{"formula": "Bi3Ca7O2", "sg": "I4/mmm, no. 139", "xc": "MACE-MPA-0 (machine-learned potential)", "C44 [GPa]": 27.40, "Poisson's ratio (Hill)": 0.209, "longitudinal wave speed cL in a polycrystal [km/s]": 3.953, "aggregate shear-wave velocity VS [km/s]": 2.396, "ΘD (elastic) [K]": 265.5}
{"formula": "TiV3O8", "sg": "Pm", "xc": "HSEsol", "max. atomic spin moment ms [μ_B]": 1.051}
{"formula": "NbPV2", "sg": "Cmcm, no. 63", "case": "biaxial ε∥ = -1%, (001) plane", "xc": "PET-OMat-S (machine-learned potential)", "atomic volume [Å³ per atom]": 14}
{"formula": "Ag6Mg5Pb", "sg": "Immm, no. 71", "xc": "HSE06", "calculated electronic band gap [eV]": 0.0}
{"formula": "AgI3", "sg": "R-3m", "case": "at 4.5 GPa", "xc": "GFN1-xTB (tight binding)", "calculated electronic band gap [eV]": 0.2}
{"formula": "SiSn", "sg": "Cm, no. 8", "case": "-1.5% (001) biaxial strain, out-of-plane dimension fixed", "xc": "LDA", "E_strain [meV per atom]": 5.782, "average in-plane stress (σxx + σyy)/2 (tensile > 0) [GPa]": -2.291}
{"formula": "HfLa4O10Zr", "sg": "Amm2, no. 38", "xc": "r²SCAN", "atomic volume [Å³ per atom]": 18}
{"formula": "CdGeO6Te", "sg": "P312, no. 149", "xc": "r²SCAN", "atomic volume [Å³ per atom]": 12}